Simulation summary

DFT (r2SCAN) gives Ba2PaZrO6 (space group #123) a magnetic moment of 0.08 μB per atom.

DFT (r2SCAN) gives Ti2Mn3Al (space group P4/mmm) a magnetic moment of 0.00 μB per atom.